tetragonal Pt4GeSi in P4/mmm, tetragonal by PET-OMat-S (machine-learned potential) => elastic stiffness c44 48.78 GPa, VRH Poisson's ratio 0.360, v_L (polycrystal) 4.161 km/s, shear sound speed (polycrystalline) 1.947 km/s, Debye temperature (elastic) 256.7 K
orthorhombic InGaAs2 in Imma, orthorhombic by HSE06 hybrid DFT => D(E) averaged from about 0.4 eV below to about 0.4 eV above E_F 0.447 states/eV per atom
orthorhombic PbB2O4 in Cccm, orthorhombic by SCAN => hole effective mass (harmonic mean over directions) 1.570 m_0, median ħω of optical transitions 8.142 eV
tetragonal Bi5SiS4 in I4/m, tetragonal by r2SCAN meta-GGA => D(E) averaged from about 0.2 eV below to about 0.2 eV above E_F 0.506 states/eV per atom
rhombohedral W3Si4C7 in R3m, rhombohedral, pressurized to 7.5 GPa by r2SCAN meta-GGA => D(E) averaged from about 0.4 eV below to about 0.4 eV above E_F 0.304 states/eV per atom
MnP-type IrSi in Pnma by SCAN => D(E) averaged from about 0.2 eV below to about 0.2 eV above E_F 0.407 states/eV per atom
Sr4Pd3Au5Sn2Ge6 in Fmm2 by HSE06 hybrid DFT => calculated band-gap energy 0.0 eV
rhombohedral Ga6AlP6As in R3m, rhombohedral, pressurized to 2 GPa by HSE06 hybrid DFT => calculated minimum vertical band gap 2.311 eV
monoclinic Ca2ZnNSb in P2_1/m, monoclinic, (100) plane strained biaxially by +0.5% by r2SCAN meta-GGA => mean atomic volume 22 A^3/atom
triclinic C12H10Cl2ZnN2O4 in P-1, triclinic, in the C12H10Cl2HgN2O4 lattice by rVV10 (remark: doubtful) => electron effective mass m* 5.33 m_0
tetragonal MgInSnBi in P4mm, tetragonal by r2SCAN meta-GGA => formation enthalpy 0.0 eV atom⁻¹
AgSbS2 in Pnma, +1% biaxial strain in the (010) plane, other dimensions held by HSE06 hybrid DFT => calculated band-gap energy 1.9 eV [expt.: unstrained AgSbS2 (phase not stated): band gap = 1.72 eV]
orthorhombic TlSbF8 in Amm2, orthorhombic by G0W0+BSE => reflectance at 589 nm 6.917 %, n at 589 nm 1.714
monoclinic Mg2MnCl6 in C2/m, monoclinic, (010)-layered antiferromagnetic order by rev-vdW-DF2 => mean atomic volume 22 A^3/atom
monoclinic SbCl5 in P2_1/c, monoclinic, pressurized to 2 GPa by HSE06+D3(BJ) (remark: doubtful: the result may have an error that comes from the set-up or the analysis) => electron effective mass m* 1.59 m_0
trigonal S in P3_221, trigonal by rev-vdW-DF2 (remark: doubtful: it relaxed to a cell whose proportions differ from the given one's by over 8%) => calculated band-gap energy 1.8 eV [expt.: S (Fddd): band gap = 2.6 eV (300 K)]
monoclinic Sr2FeCuO4 in C2/m, monoclinic, pressurized to 1.5 GPa by r2SCAN+rVV10 => calculated band-gap energy 1.1 eV
orthorhombic YFeCo in Imma, orthorhombic by GAM => D(E) averaged from about 0.2 eV below to about 0.2 eV above E_F 0.794 states/eV per atom, spin polarisation near the Fermi level -48.97 %, maximum spin magnetic moment on a single atom 2.638 Bohr magnetons
rhombohedral Sb4SSe3Te2 in R3m, rhombohedral, (0001) plane strained biaxially by -1% by r2SCAN+rVV10 => calculated minimum vertical band gap 0.578 eV
tetragonal LiNi2Al in P4/mmm, tetragonal, in the MgNi2Al lattice by r2SCAN+rVV10 => D(E) averaged from about 0.2 eV below to about 0.2 eV above E_F 0.450 states/eV per atom, Fermi velocity averaged over the Fermi surface 4.933 10⁵ m/s
Pt3AgCd2 in P4/mmm by optB88-vdW => D(E) averaged from about 0.2 eV below to about 0.2 eV above E_F 0.327 states/eV per atom
CaTiIrAl in P4/nmm by r2SCAN meta-GGA => theoretical density 7.353 g cm⁻³, mean nearest-neighbour distance 2.750 Å
LiAgHgTaTe4 in P222 by r2SCAN meta-GGA => mean atomic volume 38 A^3/atom
monoclinic KGeVCl6 in C2, monoclinic, UUDD spin arrangement by r2SCAN meta-GGA (remark: doubtful) => energy with respect to the calculation started from parallel spins 72.46 meV per V atom